DFT results

1. OH-terminated amorphous Al2O3 (7.2 OH nm⁻²), C atom (bonded to 3 H and C; one of 6 alike) of intact adsorbed 2,2,6,6-tetramethyl-3,5-heptanedione (enol), surface concentration Γ = 0.45 nm⁻²: r2SCAN+rVV10 (remark: one small patch, and a learned potential made the glass; the surface is metastable, as it has a lower form) carbon–hydrogen bond length 1.09 Å, C–C bond length 1.54 Å, height above the topmost non-hydrogen atom of the adsorbate-free surface 1.1 Å
2. α-cristobalite-type SiO2(101) with a surface fluorine concentration of 4.9 × 10¹⁸ atoms m⁻², C atom (bonded to 2 H, N and C; C-N 1.46 Å, C-C 1.53 Å; one of 3 alike) of intact adsorbed Hf(NEtMe)4, surface concentration Γ = 0.61 nm⁻²: r2SCAN+rVV10 carbon–hydrogen bond length 1.10 Å, height above the topmost non-hydrogen atom of the adsorbate-free surface 4.1 Å
3. hydroxylated monoclinic (-111) HfO2 with surface densities of 2.3 × 10¹⁴ cm⁻² terminal OH, 2.3 × 10¹⁴ cm⁻² bridging OH and 2.3 × 10¹⁴ cm⁻² H2O, C atom (in C2H5Zn; bonded to 2 H, C and Zn) of the adsorbed product of the step O-H* + ZnEt2 → O-ZnEt* + C2H6, surface concentration Γ = 0.76 nm⁻²: r2SCAN+rVV10 (remark: the product may have lower forms) carbon–hydrogen bond length 1.10 Å, C–C bond length 1.53 Å, carbon–zinc bond length 1.96 Å, height above the topmost non-hydrogen atom of the adsorbate-free surface 1.6 Å